Computed values

crystal & symmetry & system & theory & heat of formation [eV/atom] \\
\hline
La2YRhO6 & R-3 & - & r²SCAN & -3.03 \\
VIr & Pm-3m & - & r²SCAN & -0.36 \\
CaAlIO6 & P312 & - & r²SCAN & -1.96 \\
trigonal AlGe & P-3m1 & - & r²SCAN & 0.28 \\
MgCd(SeO3)2 & R3 & no spin & r2SCAN+U & -1.44 \\
monoclinic VBSeS$_3$ & C2/m & - & r2SCAN+rVV10 & -0.68 \\
orthorhombic LaSc$_3$Si$_3$ & Cmcm & - & r²SCAN & -0.69 \\
rhombohedral NiCoO$_2$ & R-3m & - & r²SCAN & -1.12 \\
rhombohedral NiSc$_2$SbO$_6$ & R3 & - & r2SCAN+U+rVV10 & -2.65 \\
monoclinic Ba$_5$Zr$_2$P$_3$ & Pc & - & r²SCAN & -0.92 \\
Ba2Ti5O9 & Pmm2 & - & r2SCAN+U & -3.08 \\
IrSiO4 & C2 & - & r²SCAN & -1.91 \\
rhombohedral Ag$_{12}$Au$_4$Te$_7$Se & R3 & - & r²SCAN & -0.11 \\
orthorhombic Zr$_2$AlSb$_2$ & Imm2 & - & r2SCAN+rVV10 & -0.69 \\
triclinic Au$_3$IrOF$_4$ & P-1 & - & r²SCAN & -0.88 \\
SrAg5Bi3 & Cmcm & - & r²SCAN & -0.11 \\